amorphous InGaZnO4 (cooled at 270 K/ps), O atom (bonded to 1 In and 3 Zn at 1.92 to 2.12 Å), defect-free, quenched sample 3 by LAK on r²SCAN geometries (remark: such values missed their lab check; a learned potential made the glass) => ¹⁷O quadrupole coupling constant (C_Q) 2.27 MHz